Simulation summary

formula; case; method; remark; Co 2p3/2 chemical shift referenced to the substrate's own Co 2p3/2 line [eV]
bare Co(0001) slab; "surface Co atom (bonded to H and 9 Co; level with the adsorbate-free surface's top heavy atom; one of 3 alike) beside the adsorbed product of the step SiHMe3 → SiMe3* + H*, surface concentration Γ = 1.19 nm⁻²"; RPBE ΔSCF on r2SCAN+rVV10 geometries; "its lab check passed, but had no case like this; the product may have lower forms; about the mean of a spin-split line"; -0.11